First-principles data

Calculations on Hg2O [P2_1/m] (temperature: 600, doping: 20) with r2SCAN meta-GGA yield an electron conductivity effective mass m*_c (n = 10²⁰ cm⁻³, T = 600 K) of 0.60 m_e, a complexity factor N_v*K* at an electron doping level of 10²⁰ cm⁻³ and T = 600 K of 2.8, a best-axis power factor S²σ at optimal electron doping at 600 K for a relaxation time of 10 fs of 42.0 μW/(cm K²), a conductivity effective mass at a hole concentration of 10²⁰ cm⁻³ and 600 K of 0.70 m_e, a N_v*K* for holes (p = 10²⁰ cm⁻³, T = 600 K) of 2.3 and a maximum p-type power factor along the best axis at 600 K (τ = 10 fs) of 46.3 μW/(cm K²). Calculations on Si2O(PO4)2 [P-1] with r2SCAN meta-GGA yield a formation enthalpy of -2.58 eV atom⁻¹.